Relaxed structures from a DFT study of Mn at the coincidence interface of Ru(0001) with Ti(0001)

They can include metastable forms and reference structures, such as a clean host or a free molecule. Learned potentials proposed many of the starting structures, and made any amorphous part.

A slab (MnRu96Ti52, net moment 8.1 μB), relaxed in r2SCAN with the first 29 atoms held:
149
Lattice="10.8168 0 0 -5.4084 9.3676 0 0 0 32.56" pbc="T T F"
Ti 4.628 0.299 13.322
Ti 7.493 0.902 13.322
Ti -0.381 1.521 13.312
Ti 2.62 2.539 13.312
Ti 5.489 3.175 13.334
Ti 8.312 3.745 13.309
Ti 0.238 4.629 13.312
Ti 3.227 5.357 13.309
Ti 6.235 6.019 13.253
Ti -1.747 6.795 13.334
Ti 1.174 7.487 13.322
Ti 4.145 8.086 13.334
Ti -3.652 8.955 13.309
Ru 4.827 2.066 15.428
Ru 7.557 2.175 15.438
Ru 6.242 4.485 15.444
Ru -3.258 6.792 15.444
Ru -0.456 6.776 15.428
Ru 2.244 6.795 15.438
Ru 4.903 6.78 15.444
Ru -1.915 9.086 15.438
Ru 3.516 9.214 15.428
Ru 2.104 2.04 15.521
Ru -0.555 2.217 15.521
Ru 0.929 4.432 15.521
Ru 3.573 4.399 15.46
Ru -1.849 4.524 15.46
Ru -4.655 9.133 15.46
Ru 0.826 9.141 15.472
Mn -0.243 3.95 4.616
Ti 8.824 2.268 6.443
Ti 3.716 3.61 6.443
Ti 6.687 4.33 6.441
Ti 1.531 5.66 6.445
Ti 10.76 0.059 6.458
Ti 2.931 0.728 6.52
Ti 5.832 1.494 6.519
Ti 4.559 6.459 6.512
Ti -3.371 7.271 6.499
Ti -0.417 7.942 6.462
Ti 2.495 8.622 6.527
Ti 0.856 2.851 6.695
Ti -1.296 5.103 6.692
Ti 7.508 0.988 8.642
Ti 5.374 3.208 8.636
Ti 3.26 5.284 8.63
Ti 6.286 5.987 8.642
Ti 1.221 7.402 8.643
Ti 4.616 0.235 8.666
Ti -0.48 1.653 8.735
Ti 2.593 2.409 8.727
Ti 8.244 3.795 8.71
Ti -1.701 6.868 8.704
Ti 4.197 8.16 8.661
Ti -3.806 8.969 8.65
Ti 0.419 4.586 8.803
Ti 2.916 0.729 11.045
Ti 5.829 1.482 11.041
Ti 8.741 2.171 11.048
Ti 3.782 3.642 11.025
Ti 6.665 4.329 11.023
Ti -1.326 5.107 11.008
Ti 1.665 5.778 11.046
Ti 4.543 6.465 11.003
Ti -3.358 7.268 11.014
Ti 2.488 8.652 11.04
Ti 5.385 9.322 11.033
Ti 0.836 2.866 11.065
Ti -0.417 7.942 11.056
Ru 2.172 0.527 17.63
Ru 4.87 0.539 17.596
Ru 7.577 0.572 17.597
Ru 10.275 0.572 17.625
Ru 0.825 2.896 17.649
Ru 3.521 2.876 17.625
Ru 6.21 2.894 17.598
Ru 8.915 2.914 17.631
Ru -0.506 5.242 17.625
Ru 2.203 5.25 17.631
Ru 4.882 5.237 17.608
Ru 7.587 5.24 17.609
Ru -1.865 7.561 17.599
Ru 0.844 7.58 17.596
Ru 3.538 7.603 17.598
Ru 6.231 7.582 17.609
Ru -0.539 2.12 19.728
Ru 2.179 2.103 19.728
Ru 4.882 2.107 19.71
Ru 7.574 2.12 19.715
Ru -1.88 4.468 19.72
Ru 0.834 4.465 19.728
Ru 3.538 4.452 19.72
Ru 6.234 4.457 19.716
Ru -3.231 6.8 19.716
Ru -0.52 6.804 19.71
Ru 2.187 6.807 19.715
Ru 4.88 6.8 19.716
Ru -4.593 9.136 19.72
Ru -1.878 9.129 19.715
Ru 0.824 9.141 19.712
Ru 3.521 9.145 19.71
Ru 2.175 0.552 21.871
Ru 4.878 0.553 21.863
Ru 7.582 0.558 21.863
Ru 10.287 0.556 21.87
Ru 0.823 2.897 21.865
Ru 3.527 2.896 21.87
Ru 6.228 2.899 21.87
Ru 8.934 2.899 21.871
Ru -0.527 5.239 21.87
Ru 2.178 5.24 21.871
Ru 4.88 5.24 21.871
Ru 7.583 5.239 21.871
Ru -1.881 7.578 21.871
Ru 0.826 7.582 21.863
Ru 3.53 7.583 21.87
Ru 6.233 7.58 21.871
Ru -0.53 2.116 24.012
Ru 2.175 2.115 24.013
Ru 4.88 2.114 24.009
Ru 7.582 2.116 24.01
Ru -1.88 4.459 24.013
Ru 0.824 4.458 24.013
Ru 3.528 4.456 24.014
Ru 6.232 4.458 24.014
Ru -3.233 6.8 24.014
Ru -0.528 6.801 24.009
Ru 2.176 6.8 24.01
Ru 4.879 6.799 24.014
Ru -4.587 9.142 24.013
Ru -1.881 9.141 24.01
Ru 0.823 9.142 24.01
Ru 3.525 9.142 24.009
Ru 2.175 0.555 26.056
Ru 4.882 0.555 26.055
Ru 7.583 0.554 26.055
Ru 10.287 0.555 26.056
Ru 0.824 2.897 26.054
Ru 3.528 2.896 26.057
Ru 6.234 2.895 26.057
Ru 8.937 2.898 26.056
Ru -0.527 5.24 26.057
Ru 2.176 5.238 26.056
Ru 4.881 5.238 26.057
Ru 7.585 5.24 26.057
Ru -1.88 7.583 26.057
Ru 0.823 7.583 26.055
Ru 3.526 7.58 26.057
Ru 6.231 7.581 26.056
